Simulation summary

## alpha-aluminum oxide, C_Al–C_O, charge 0, spin 1/2, about C1 symmetry, nucleus: O with 1 C at 1.37 Å and 3 Al at 2.00 to 2.16 Å, 2.36 Å from the atom with the most spin
r2SCAN on HSE06 geometries results
remark: in a test radical the isotropic part was over 25% off the all-electron value
a_iso(¹⁷O): -15.8 MHz
electron–nuclear dipolar coupling constant T for ¹⁷O (A∥ = A_iso + 2T): -6.43 MHz